L10 PtZn (space group P4/mmm) by DFT (r2SCAN) => superconducting temperature at other mu star (0.10) 0.00 K, superconducting temperature at other mu star (0.16) 0.00 K
Sn4P3 (space group R-3m) by PBEsol + spin-orbit coupling => superconducting temperature at other mu star (0.10) 1.0 K, superconducting temperature at other mu star (0.16) 0.18 K